DFT results

| Compound | Symmetry | Case | Theory | Result |
|---|---|---|---|---|
| LaCuAl3 | Fmm2 | - | hybrid DFT (HSE06) | atomic volume 19.7 Å³/atom |
| In6NPSb4 | Pmm2 | neutral In vacancy (next to 2 N), 24-atom cell, from the pure elements | DFT (r2SCAN) | E_f 2.37 eV |